CsTl(SO4)2 in R-3
functional: hybrid DFT (HSE06)
calculated energy gap: 4.32 eV

Ti4Ni4Ge7 in I4/mmm, #139
functional: DFT (r2SCAN)
calculated energy gap: 0.00 eV